Simulation summary

titanium-doped HfO2 in the polar Pca2_1 phase, Ti on 9.38% of cation sites, relaxed lattice parameters and positions (zero stress), one Hf29Ti3O64 SQS, no configurational averaging; r²SCAN+rVV10; mass per unit volume 10.054 g/cm3; effective polar-mode frequency 293 cm^-1
wurtzite GaN with Lu on 33.3% of the cation sites, (0001) film at 0% biaxial strain, one quasi-random Ga32Lu16N48 cell; r²SCAN+rVV10; mass per unit volume 7.680 g/cm3; effective polar phonon frequency perpendicular to c 511 cm^-1; effective polar phonon frequency along c 441 cm^-1
baddeleyite-type (P21/c) Hf0.5Zr0.5O2 with La substituting 6.25% of the cations, dopant-compensating vacancies on 1.56% of the O sites and additional uncompensated vacancies on 1.56% of the O sites, relaxed lattice parameters and positions (zero stress), one Hf15Zr15La2O62 SQS, no configurational averaging; r²SCAN+rVV10; mass per unit volume 7.872 g/cm3
Mg-Sn co-doped wurtzite GaN with 8.33% Mg and 8.33% Sn on the cation sites, relaxed lattice parameters and positions (zero stress), one Ga40Mg4Sn4N48 SQS, no configurational averaging; r²SCAN+rVV10; mass per unit volume 5.958 g/cm3; effective polar phonon frequency perpendicular to c 540 cm^-1; effective polar phonon frequency along c 508 cm^-1
tetragonal ZrO2 in P42/nmc with Sn at 6.25% of the cation sites and uncompensated O vacancies at 1.56% of the O sites, relaxed lattice parameters and positions (zero stress), one Zr30Sn2O63 SQS, no configurational averaging; r²SCAN+rVV10; mass per unit volume 6.126 g/cm3; effective polar-mode frequency 209 cm^-1
tin-doped Hf0.5Zr0.5O2, monoclinic P21/c polymorph, 37.5% cation-site doping, relaxed lattice parameters and positions (zero stress), one Sn12Hf10Zr10O64 SQS, no configurational averaging; r²SCAN+rVV10 (remark: the monoclinic phase is strongly distorted); mass per unit volume 7.587 g/cm3; effective polar-mode frequency 299 cm^-1
Mg-Sn co-doped wurtzite AlN with 25% Mg and 25% Sn on the cation sites, relaxed lattice parameters and positions (zero stress), one Al24Mg12Sn12N48 SQS, no configurational averaging; r²SCAN+rVV10; mass per unit volume 4.374 g/cm3; effective polar phonon frequency perpendicular to c 566 cm^-1; effective polar phonon frequency along c 517 cm^-1
monoclinic (P21/c) ZrO2 with C on 12.5% of the cation sites, stress-free, one quasi-random Zr28C4O64 cell; r²SCAN+rVV10; mass per unit volume 5.317 g/cm3; effective polar-mode frequency 373 cm^-1
boron-doped wurtzite Al0.75Sc0.25N (8.33% of cation sites), (0001) thin film under 0% biaxial strain, one quasirandom Al32Sc12B4N48 supercell; r²SCAN+rVV10; mass per unit volume 3.322 g/cm3; effective polar phonon frequency perpendicular to c 605 cm^-1; effective polar phonon frequency along c 534 cm^-1
wurtzite AlN with Y on 16.7% of the cation sites, (0001) film at +2% biaxial strain, one quasi-random Al40Y8N48 cell; r²SCAN+rVV10; mass per unit volume 3.646 g/cm3; effective polar phonon frequency perpendicular to c 573 cm^-1; effective polar phonon frequency along c 499 cm^-1
wurtzite AlN with Y on 8.33% of the cation sites, (0001) film at +2% biaxial strain, one quasi-random Al44Y4N48 cell; r²SCAN+rVV10; mass per unit volume 3.430 g/cm3; effective polar phonon frequency perpendicular to c 606 cm^-1; effective polar phonon frequency along c 543 cm^-1
bulk solid Ta2Br10, molecular solid, C2/m, 3 f.u. per primitive cell; rev-vdW-DF2; volumetric mass density 5.178 g/cm3; unit cell dimension along the unique axis 18.727 angstrom; lowest optical phonon frequency at Γ 20 cm^-1
tetragonal P42/nmc phase of HfO2 with Gd (6.25% of cation sites) and Sc (6.25% of cation sites), charge-balanced by vacancies on 3.12% of the O sublattice, relaxed lattice parameters and positions (zero stress), one Hf28Gd2Sc2O62 SQS, no configurational averaging; r²SCAN+rVV10 (remark: the tetragonal cell is distorted, and is tetragonal only on average); mass per unit volume 9.964 g/cm3; effective polar-mode frequency 269 cm^-1
Ni60Nb40, amorphous phase, nspin = 1; RPBE on rescaled r²SCAN cells (remark: not checked against measurements; a learned potential made the glass); specific mass 8.51 g/cm3
boron-doped wurtzite Al0.67Sc0.33N (16.7% of cation sites), (0001) thin film under +1% biaxial strain, one quasirandom Al24Sc16B8N48 supercell; r²SCAN+rVV10; mass per unit volume 3.341 g/cm3; effective polar phonon frequency perpendicular to c 585 cm^-1; effective polar phonon frequency along c 425 cm^-1
gadolinium-doped wurtzite AlN (16.7% of cation sites), (0001) thin film under 0% biaxial strain, one quasirandom Al40Gd8N48 supercell; r²SCAN+rVV10; mass per unit volume 4.521 g/cm3; effective polar phonon frequency perpendicular to c 589 cm^-1; effective polar phonon frequency along c 519 cm^-1